Q: What does HISS give for Pd₃Au₈ (1 0 0) [C2/m, no. 12] (slab thickness = 8.6 Å)?
A: The density of states within about 0.2 eV of the Fermi level is 0.200 states/eV per atom.